Ba2ZnAsN in P21/m, no. 11
functional: GLLB-SC
calculated difference between the direct and fundamental band gaps (GLLB-SC): 0.00 eV